Computed values

SiO2 on Si(110), Si dangling bond (backed by three O) (charge +1; 4.0 Å into the amorphous SiO2 from the interface; nearest its centre are Si at 0.0 Å, O at 1.6 Å and O at 1.6 Å) in a stack by PBEsol on HSE06 geometries (remark: atoms' shifts narrowly missed their lab check; one small model of the interface; atoms move off their sites) => defect-induced initial-state ΔE_B(Si 2p) for one atom at a distance of 0.0 Å from the defect center 2.06 eV, defect-induced initial-state O 1s binding-energy shift for one atom 1.6 Å from the defect center (3rd highest value among 3 site types at that distance) 0.94 eV, initial-state O 1s core-level shift (CLS) in binding energy due to the defect for a single atom at 1.6 Å from its centre (2nd highest in value of 3 inequivalent sites there) 1.05 eV, initial-state ΔBE(O 1s) due to the defect (single atom, highest ΔBE of 3 site types 1.6 Å from defect center) 1.12 eV, defect-induced initial-state ΔE_B(O 1s) for one atom at a distance of 1.8 Å from the defect center 3.14 eV, defect-induced initial-state ΔE_B(Si 2p) for one atom at a distance of 2.9 Å from the defect center 0.81 eV